triclinic Mn2V2O7 (P-1), neutral vacant O site (Va_O) (4-fold site), 66-atom supercell, referenced to the pure elements / PBEsol / E_form 4.5 eV
MoO2Cl2 (Cc), neutral Mo interstitial, 30-atom cell, from the pure elements / r2SCAN+rVV10 / E_form 0.0 eV
tetragonal CaCo2SiGe (I4mm), neutral vacant Ca site (VCa), 25-atom supercell, referenced to the pure elements / mBEEF (remark: doubtful: it includes the strain energy of another functional's geometry) / E_form 3.5 eV
InGa6P7 (R3), neutral P vacancy (site 3 of 3), 28-atom cell, from the pure elements / r2SCAN+D3(BJ)-ATM / E_form 3.6 eV
NaBaTa2O6 (Cmmm), neutral Na-on-Ta antisite, 30-atom cell, from the pure elements / r²SCAN / E_form 4.2 eV
orthorhombic Y4Au3Al (Pmm2), neutral vacant Y site (VY) (next to 4 Al and 3 Au), 32-atom supercell, referenced to the pure elements / HSE06 (remark: doubtful: it includes the strain energy of another functional's geometry) / E_form 2.6 eV
cubic CaLaInSn (F-43m), neutral Sn antisite on the Ca site (SnCa), 32-atom supercell, referenced to the pure elements / PET-MAD-S 1.6 (machine-learned potential) / E_form 1.1 eV
monoclinic Zr3V2C5 (C2/m), neutral vacant C site (Va_C) (next to 1 V and 5 Zr), 30-atom supercell, referenced to the pure elements / r2SCAN+D3(BJ)-ATM (remark: doubtful: it includes the strain energy of another functional's geometry) / E_form 0.6 eV
tetragonal ZnGa2SnN4 (I-4), neutral Sn antisite on the Ga site (SnGa) (site 1 of 2), 40-atom supercell, referenced to the pure elements / HSE06 (remark: doubtful: it includes the strain energy of another functional's geometry) / E_form 2.8 eV
tetragonal FeIr4ZnGa2 (P4/mmm), neutral Fe antisite on the Ir site (FeIr), 32-atom supercell, referenced to the pure elements / PBEsol / E_form 0.4 eV
Zr2TiTe6, neutral Ti antisite on the Zr site (TiZr) in a sheet, 27-atom supercell, referenced to the pure elements / r2SCAN+SOC (remark: doubtful: it includes the strain energy of another functional's geometry) / E_form 0.7 eV
monoclinic Sc4AsSbBi2 (P2/m), neutral vacant Bi site (VBi) (site 2 of 2), 32-atom supercell, referenced to the pure elements / PBEsol / E_form 2.4 eV
monoclinic Ge3As2P (C2/m), neutral vacant Ge site (VGe) (next to 3 As and 1 Ge), 36-atom supercell, referenced to the pure elements / r2SCAN+D3(BJ) (remark: doubtful: the cell, or its vacuum, may be too small for this result) / E_form 2.9 eV
monoclinic Ca2SnGeSe4 (P2/m), neutral Li interstitial defect (Li_i), 32-atom supercell, referenced to the pure elements / BEEF-vdW (remark: doubtful: it includes the strain energy of another functional's geometry) / E_form 0.4 eV
chalcopyrite-type AgFeS2, neutral vacant S site (VS), 40-atom supercell, referenced to the pure elements / PBEsol / E_form 2.5 eV
ZrRhAl5 (P4/mmm), neutral Rh interstitial, 28-atom cell, from the pure elements / BLYP (remark: doubtful: it includes the strain energy of another functional's geometry) / E_form -0.6 eV
trigonal Mg3NbCo8 (P3m1), neutral Nb antisite on the Co site (NbCo) (site 4 of 4), 36-atom supercell, referenced to the pure elements / r2SCAN+rVV10 (remark: doubtful: it includes the strain energy of another functional's geometry) / E_form 0.8 eV
TaSiC2 (P-4m2), neutral Si vacancy, 32-atom cell, from the pure elements / PBEsol / E_form 5.5 eV
trigonal Hf2TaS2Se4 (P3m1), neutral vacant Se site (VSe) (site 4 of 4), 36-atom supercell, referenced to the pure elements / mBEEF (remark: doubtful: it includes the strain energy of another functional's geometry) / E_form 1.2 eV
hexagonal Mg4Pt2GaSi (P-6m2), neutral Pt antisite on the Ga site (PtGa), 32-atom supercell, referenced to the pure elements / PBEsol (remark: doubtful) / E_form 1.1 eV
trigonal Ni3Au3InSn5 (P3m1), neutral Au antisite on the Ni site (AuNi) (site 2 of 3), 36-atom supercell, referenced to the pure elements / r²SCAN / E_form 0.5 eV
trigonal WTiMo2S8 (P3m1), neutral W antisite on the Mo site (WMo) (site 2 of 2), 36-atom supercell, referenced to the pure elements / HSE06+D3(BJ) (remark: doubtful: it includes the strain energy of another functional's geometry) / E_form 0.1 eV
Hg3Zn5SSe7 (Pm), neutral S interstitial, 32-atom cell, from the pure elements / rev-vdW-DF2 (remark: doubtful: it includes the strain energy of another functional's geometry) / E_form 1.5 eV
LiBa3Ru2O9 (P-3m1), neutral O vacancy (next to 2 Ru), 30-atom cell, from the pure elements / HSE06 (remark: doubtful: it includes the strain energy of another functional's geometry) / E_form 1.9 eV